Computed values

| formula | symmetry | method | 4s orbital population per As atom (occupied states) | As 4s-band center vs. E$_F$ (occupied states) [eV] | 4p orbital population per As atom (occupied states) | As 4p-band center vs. E$_F$ (occupied states) [eV] |
|---|---|---|---|---|---|---|
| Mn$_4$ZnC$_2$As | P-6m2, no. 187 | DFT-r2SCAN | 1.6 | -12.22 | 3.7 | -4.75 |